sodium bromide (NaBr) (P6_3/mmc) by r2SCAN => net spin moment 0.00 Bohr magnetons per atom
Nb2Ru3Ge2 (R3m), (11-20)-oriented surface by r2SCAN => work function 4.31 eV
Na2MgTe2 (Ibam) by r2SCAN => formation enthalpy -1.09 eV/atom
AuGeTe (Pca21) by r2SCAN => density 9.33 g/cm³, energy above the convex hull of competing phases 44 meV atom⁻¹, cohesive energy per atom 3.22 eV/atom, DOS at EF 0.48 per eV per atom